Calculated properties

Q: What does r2SCAN+rVV10 give for BN (boron nitride) [P6_3/mmc] (hexagonal layered structure stretched along [2-1-10], all other stress components relaxed)?
A: The bond distance r_B–N (bond with the largest elongation, ε_tensile = 0%) is 1.443 Å, the bond distance r_B–N (bond with the largest elongation, ε_tensile = 1%) is 1.451 Å, the bond distance r_B–N (bond with the largest elongation, ε_tensile = 2.5%) is 1.464 Å, the bond distance r_B–N (bond with the largest elongation, ε_tensile = 5%) is 1.487 Å, the bond distance r_B–N (bond with the largest elongation, ε_tensile = 7.5%) is 1.511 Å and the bond distance r_B–N (bond with the largest elongation, ε_tensile = 10%) is 1.537 Å.